First-principles data

## monoclinic SrZnNpO5 (space group C2/c)
r2SCAN+U results
mean Bader charge (Sr): 1.67 e
mean Bader charge (Zn): 1.34 e
mean Bader charge (Np): 2.84 e
mean Bader charge (O): -1.17 e

## KNbB2O6 (space group Pmn21)
r2SCAN shifted to the HSE06 gap results
refractive index at 589 nm (along a): 1.77
refractive index at 589 nm (along b): 1.81
refractive index at 589 nm (along c): 1.78

## monoclinic Fe2P2O7·2H2O (space group P2_1/c)
r2SCAN+U results
bulk modulus: 64 GPa

## Co2Ni (space group Immm)
r2SCAN results
plasma frequency: 7.10 eV
rms Fermi velocity: 4.37 ×10⁵ m/s
resistivity times mean free path: 6.02 ×10⁻¹⁶ Ω m²
lowest plasma frequency: 6.71 eV
highest plasma frequency: 7.50 eV
resistivity times mean free path along best axis: 5.30 ×10⁻¹⁶ Ω m²

## ε-Fe2N-type W2C
r2SCAN results
colour CIELAB (L*): 77
colour CIELAB (a*): 0.00
colour CIELAB (b*): 1
colour CIELAB (C*): 1

## Zn2RhF8 (space group C2/m)
r2SCAN results
nearest neighbours (Rh–F): 1.91 Å
nearest neighbours (Zn–F): 1.92 Å

## trigonal K6Mn3Br14 (space group P3)
r2SCAN+U+rVV10 results
energy above hull: 53 meV/atom
density: 3.31 g/cm³

## 1:2 ordered perovskite Ba3MgTa2O9
r2SCAN results
field gradient Vzz (Mg): -0.138 ×10²¹ V/m²
field gradient's asymmetry (Mg): 0.00
quadrupole coupling size (Mg): 0.666 MHz
highest NQR line (Mg): 0.200 MHz
field gradient Vzz (Ta): 3.17 ×10²¹ V/m²
field gradient's asymmetry (Ta): 0.00

## orthorhombic K2AgH3 (space group Cmce)
r2SCAN results
electron mass (along c): 0.75 m_e
electron mass (along a): 0.89 m_e
electron mass (along b): 2.3 m_e

## monoclinic Zr4PTe4 (space group C2/m)
r2SCAN+rVV10 results
permittivity at 633 nm (ε1): 9.4
permittivity at 633 nm (ε2): 20

## orthorhombic TiP2S6 (space group Fdd2)
r2SCAN+rVV10 results
electron density of states mass: 6.9 m_e
effective density of conduction states at 300 K: 4.5e+20 per cm³
distance to the next conduction band: 0.00 eV
hole mass: 1.9 m_e
hole density of states mass: 4.5 m_e
effective density of valence states at 300 K: 2.4e+20 per cm³

## monoclinic K2CaP2O6 (space group C2/m)
r2SCAN results
electron mass (at 13° from the normal to the bc plane): 0.59 m_e
electron mass (along b): 0.67 m_e
electron mass (at 13° from c): 1.0 m_e

## monoclinic Ba5Zn (space group C2/m)
r2SCAN results
elastic constant (C11): 23.3 GPa
elastic constant (C12): 3.9 GPa
elastic constant (C13): 4.4 GPa
elastic constant (C22): 24.1 GPa
elastic constant (C23): 4.6 GPa
elastic constant (C33): 19.3 GPa

## Ti2TaIr (space group P42/mmc)
r2SCAN results
states at the Fermi level: 0.68 per eV per atom

## tetragonal YTi2Co3 (space group P4/mmm)
r2SCAN results
interband ε2 (3 eV): 22
interband ε2 (5 eV): 8.7

## rhombohedral Sc4OsCu2Ga (space group R-3m)
r2SCAN results
electrons per atom (filled shells, Sc 3d): 1.9
band centre from the Fermi level (filled shells, Sc 3d): -2.06 eV
electrons per atom (filled shells, Os 5d): 7.3
band centre from the Fermi level (filled shells, Os 5d): -2.16 eV
electrons per atom (filled shells, Cu 3d): 9.7
band centre from the Fermi level (filled shells, Cu 3d): -3.23 eV